DFT results

- CuAsTe (space group Pnma): r2SCAN+rVV10 bulk modulus 63 GPa